crystal & space group & system & theory & remark & result \\
\hline
(2×1)-reconstructed Si0.5Ge0.5(001) surface terminated with hydrogen except at the reaction site & - & band of the Si-Si stretch of SiH3 bonded to Si (mixed with the motion of the slab's own bonds; 2 modes per cell) at the reacting site after the step Si2H6(g) → SiH3* + SiH3* (at the two atoms of one dimer (bare Si and bare Si)), simulation cell of 2.5 nm² & PBEsol & not checked against measurements; the product may have lower forms; rough, from few k-points & in-plane infrared intensity I_x + I_y per cell 3.9 km/mol \\
+2 charge state of the peroxide created when holes self-trap in amorphous Ga2O3 & - & on atoms within a few Å of an O site at the top of the valence band, originally bonded to Ga at 1.78 Å, Ga at 1.78 Å, Fermi level at the conduction band minimum, against the perfect film & HISS & a learned potential made the glass; not checked against measurements, and a related check on crystals missed; one site in one model & energy required to form the defect in charge state +2 6.21 eV \\
aqueous cleavage of the Ti-O bond of Ti(OH)3-OSi(OH)3 (a cluster model of a silicate of Ti) by acid hydrolysis with H3O⁺ & - & 3 extra explicit H2O, [etchant] = 1 M, hydrolysis pathway & LC-ωPBE-D3(BJ)/SMD//B3LYP-D4 & this method missed its lab check; includes the metal's uptake of water; the metal may hold too few waters; forms with a further bridge, which can be much lower, were left out & free energy of the pre-reaction complex with respect to the isolated reactants at 25 °C 6.1 kJ/mol; transition-state Gibbs energy with respect to the separated reactants (Ti–O scission, 25 °C) 38.2 kJ/mol; product-complex free energy at 25 °C, referenced to the free reactants 25.3 kJ/mol \\
surface reaction SiH2F2* → SiH2F* + F* on the Si-terminated IrSi(011) surface (axes b < a < c) & - & - & rev-vdW-DF2 & not checked against measurements & ΔE_rxn (species adsorbed separately) -1.54 eV \\
amorphous In-Ga-Zn-O (In:Ga:Zn = 5:1:6) & - & O atom (bonded to 3 In and 1 Zn; 2.18 Å from the defect) at interstitial H (charge +1; as a hydroxyl; nearest metals Zn at 2.2 Å, Zn at 2.5 Å, In at 2.6 Å, In at 2.7 Å and Ga at 2.9 Å) & r²SCAN & such values missed their lab check; a learned potential made the glass & ¹⁷O NMR quadrupolar coupling parameter C_Q 3.84 MHz; electric-field-gradient (EFG) asymmetry η 0.56 \\
amorphous HfO2 and amorphous SiO2 between TiN(001) electrodes with 1.7 more O per nm² & - & O atom (bonded to 1 Ti at 1.96 Å and 2 Hf at 2.00 to 2.13 Å; 2.7 Å from the defect's centre; 1.9 Å into the amorphous HfO2 from the electrode's outer plane) at interstitial F (1.8 Å into the amorphous HfO2 from the electrode's outer plane) in a stack & LAK ΔSCF on r²SCAN geometries & atoms' shifts narrowly missed their lab check; one small model of the interface; includes a wider rearrangement of the stack & ΔBE (O 1s, same atom, with defect minus without) -0.38 eV \\
Me2NNH2 adsorbed on bare Cu(111) & - & coverage 1.14 × 10¹⁴ cm⁻², molecular state & rev-vdW-DF2 & - & shortest N-Cu bond length between adsorbate and surface 2.16 Å \\
H-terminated Si(100)-(2×1), one H per dimer atom & - & etch step (*O)(*Si)(*SiH)SiF + HF(g) → (*O)(*SiH)SiF2 + *SiH (HF breaking the Si-Si back bond; O inserted in one of its back bonds), cell area 1.18 nm² & r²SCAN+rVV10 & this method missed its lab check on barriers & ΔE‡ relative to the adsorbed state 1.59 eV; relative energy of the transition state, with the separated reactants as zero 1.18 eV; transition-state energy relative to the final state, E_TS − E_FS 2.73 eV \\
AlRu(110) & Pm-3m, #221 & - & optB88-vdW//rev-vdW-DF2 & not checked against measurements & surface energy per unit area 2.33 J m⁻² \\
Mo(acac)2(ad) + H(ad) → Mo(acac)(ad) + acacH(ad) on the (321) face of molybdenum & - & Hacac: acetylacetone (enol), acac: acetylacetonate & rev-vdW-DF2 & this method puts whole depositions too far uphill & ΔE_rxn (species adsorbed separately) 0.52 eV \\
the gas-phase silylation SiH2Cl2 + SiH4 → SiH3SiHCl2 + H2 & - & - & transition-state theory with Eckart tunneling on PBE0-D3(BJ)//ωB97X-D3(BJ) & not checked against measurements & decadic logarithm of the reaction rate constant in cm³ per molecule per second at 100 °C in the high-pressure limit -47.2; decadic logarithm of the reaction rate constant in cm³ per molecule per second at 200 °C in the high-pressure limit -40.0; decadic logarithm of the reaction rate constant in cm³ per molecule per second at 300 °C in the high-pressure limit -35.2; decadic logarithm of the reaction rate constant in cm³ per molecule per second at 400 °C in the high-pressure limit -31.8 \\
alpha-GaN & - & V_{N}–P_{N}, charge 0, spin 1/2, about Cs symmetry, nucleus: Ga with 3 N at 1.94 to 1.99 Å, with the most spin, mean of 2 alike & PBEsol on HSE06 geometries & - & ⁶⁹Ga nuclear quadrupole coupling eQV_zz/h 27.4 MHz; spin-up minus spin-down electron count in the atom's Voronoi cell 0.150 electrons \\
gas-phase ion-pair formation e⁻ + Si(vinyl)F2 → SiF2⁻ + C2H3⁺ + e⁻ & - & - & r²SCAN-D4//ωB97X-D3(BJ) & not checked against measurements & E_th (thermochemical, 0 K) 10.49 eV \\
amorphous HfO2 with 6.7 OH/nm² & - & reaction O-[C3H9Si]* + Hf(NMe2)4 → O-Hf(NMe2)3* + [C3H9Si]NMe2 (Hf(NMe2)4 = tetrakis(dimethylamido)hafnium) at a full inhibitor layer of (dimethylamino)trimethylsilane (bound by SiMe3(NMe2) + H* → SiC3H9* + C2H7N; 2.5 per nm²), less one molecule per cell,, 1.19 nm² supercell, gas pressure 10 Pa & transition-state theory on HSE06-D3(BJ)//r²SCAN+rVV10 & not checked against measurements; from a constrained structure, not a true saddle; one patch of a glass that a learned potential made; other bonds change too; with estimated vibrations & log10(k/s⁻¹) from the adsorbed state at 250 °C -10.2 \\
reaction CN* → C* + N* on Si-terminated CoSi2(111) precovered with 16.1 Si per nm² & - & A = 1.12 nm² & optB88-vdW//rev-vdW-DF2 & not checked against measurements; the surface itself rearranges; the products may have a lower form, or attract & ΔE_rxn (species adsorbed separately) 1.20 eV \\
gas-phase ligand-exchange reaction AlH(CH3)2 + SiH2Cl2 → Al(CH3)2Cl + SiH3Cl & - & - & CCSD(T)//ωB97X-D3(BJ) & not checked against measurements & reaction enthalpy ΔH_r (298 K) -80.5 kJ/mol \\
amorphous In-Ga-Zn-O (In:Ga:Zn = 4:1:1) & - & O atom (neighbours Zn at 1.93 Å (which has 4 O), Zn at 1.94 Å (4 O), In at 2.08 Å (5 O), In at 2.37 Å (6 O)), quenched sample no. 1, free of defects & r²SCAN ΔSCF & not checked against measurements; a learned potential made the glass & O 1s chemical shift in binding energy, referenced to the average of all O sites in the defect-free film 0.18 eV \\
interstitial H near the interface of pseudomorphic Al0.5Ga0.5N on GaN(0001) & - & 5.3 Å into the GaN from interface 1, the Ga face, (0001), of GaN against Al0.5Ga0.5N, bonded to 1 N at charge +1, bonded to 3 Ga at charge -1 & r²SCAN & one site in one model; one charge is only metastable; the same calculation in HSE06 missed its lab check & energy of the +1/0 transition level relative to the valence-band edge of GaN 3.09 eV \\
amorphous In-Ga-Zn-O (In:Ga:Zn = 1:3:6) & - & O atom (bonded to 1 Ga and 3 Zn; 3.95 Å from the defect) at interstitial H (charge +1; as a hydroxyl; nearest metals Zn at 2.4 Å, Zn at 2.5 Å, Zn at 2.7 Å, Ga at 2.9 Å and In at 2.9 Å) & HSE06 on r²SCAN geometries & such values missed their lab check; a learned potential made the glass & ¹⁷O NMR quadrupolar coupling parameter C_Q 3.41 MHz \\
amorphous In-Ga-Zn oxide (In:Ga:Zn = 3:1:2) & - & O atom (bonded to 3 In and 1 Zn at 1.95 to 2.26 Å), defect-free, quenched sample 2 & r²SCAN & such values missed their lab check; a learned potential made the glass & ¹⁷O NMR quadrupolar coupling parameter C_Q 2.74 MHz; electric-field-gradient (EFG) asymmetry η 0.43 \\
amorphous Si-O-C network in which 9% of the atoms are C and none are H (model stoichiometry Si42C10O64) & - & one Ne atom & transition-state theory on rev-vdW-DF2 on r²SCAN+rVV10 geometries & not checked against measurements; the glass is a bond-switching model; uncertain by an order of magnitude or more; a real film may be far more permeable; in some cells the top is approximate, as no saddle converged & log10 permeability in mol/(m s Pa) at 25 °C (dilute-gas limit, median of 5 cells) -19.0; log10 permeability in mol/(m s Pa) at 200 °C (dilute-gas limit, median of 5 cells) -17.0; log10 permeability in mol/(m s Pa) at 400 °C (dilute-gas limit, median of 5 cells) -16.0; log10 permeability in mol/(m s Pa) at 900 °C (dilute-gas limit, median of 5 cells) -14.9 \\
hydrogenated amorphous silicon carbonitride (a-SiCN:H, 39 at.% H, Si36N22C28H54 cell) & - & reaction Si-CH3 + HBr → Si-Br + CH4 of one molecule with one Si-CH3 bond, at one 1.87 Å bond picked as typical, with the attacked Si bonded to 1 H and 3 C, and the leaving C to 3 H and 1 Si at angles of 105°, 113° and 114° to the bond, in the product & r²SCAN+rVV10 & the glass is a bond-switching model & partial charge of the attacked silicon from Bader analysis 2.68 e; AIM charge on the bromine atom from the reactant molecule -0.70 e \\
one Ar atom on free-standing monolayer 1H-WS2 with two S vacancies, one in each face and as close as they can be & - & - & RPBE-D3(0) on r²SCAN+rVV10 geometries & r2SCAN+rVV10 missed its lab check on the few such cases measured; bonds of the sheet break open; new bonds form within the sheet; an electronic state is unsure; partly strain, at r2SCAN+rVV10's lattice constant & energy at the translocation transition state relative to the isolated gas species and membrane 8.30 eV; penetration barrier relative to the physisorption minimum 8.46 eV \\
bare, unpassivated (0001) surface of the α polymorph of Al2O3 & - & surface Al atom (bonded to 3 O, and to Cl of the adsorbate; 0.2 Å above the adsorbate-free surface's top heavy atom; one of 3 alike) beside reacted SiHCl3 (split into Cl2HSi (on Al and O) and Cl (on Al)), adsorbed at a surface density of 0.73 × 10¹⁴ per cm² & r²SCAN ΔSCF on r²SCAN+rVV10 geometries & its lab check passed, but had no case like this; its calibration, in a metal, may not carry over; other products may be lower & BE(Al 2p3/2) relative to E_vac of the surface prior to adsorption (single-line experimental calibration) 78.96 eV \\